DFT results

WNiSrBaO6 (F-43m), -1.6% uniaxial strain parallel to [001] | r2SCAN meta-GGA | net magnetic moment 0.20 μB per atom
MoNbO5 (Amm2), ε = -1.5% along [001], all other strain components zero | DFT (PBEsol) | net magnetic moment 0.08 μB per atom
MoMnN2 (P-6m2) | PW91 (remark: not the ground state) | net magnetic moment 0.76 μB per atom
V2O2ClBr, nanosheet, strained +0.8% along both in-plane axes | DFT (PBE) | net magnetic moment 0.67 μB per atom